DFT results

rev-vdW-DF2 gives RuH(PF$_2$)$_2$(PF$_3$) on Ru(0001) a minimum Ru-Ru bond length between adsorbate and surface of 2.59 Å, a smallest bond length between P of the adsorbate and Ru of the surface of 2.32 Å, a smallest bond length between H of the adsorbate and Ru of the surface of 1.86 Å, a d$_{max}$(Ru-P) within the adsorbate of 2.28 Å, a d$_{max}$(F-P) within the adsorbate of 1.62 Å and a Ru-H bond length of the adsorbed species of 1.96 Å.